First-principles data

We ran r2SCAN+rVV10 on Pca2₁ HfO2 with 6.25% In on cation sites, compensated by vacancies on 1.56% of O sites (εxx = εyy = +2% referred to the polar phase's (111) plane, this phase's own lowest-energy orientation, one SQS realization, Hf30In2O63) and found that its mean Bader net atomic charge on indium is 1.99 e, its mean Bader net atomic charge on hafnium is 2.73 e and its mean Bader net atomic charge on oxygen is -1.36 e.
We ran r2SCAN+rVV10 on antipolar orthorhombic (Pbca) ZrO2 doped with 6.25 cat.% In, charge-compensated by oxygen vacancies on 1.56% of the O sites (εxx = εyy = 0% referred to the polar phase's (111) plane, this phase's own lowest-energy orientation, one SQS realization, Zr30In2O63) and found that its mean Bader net atomic charge on indium is 2.01 e, its mean Bader net atomic charge on zirconium is 2.69 e and its mean Bader net atomic charge on oxygen is -1.34 e.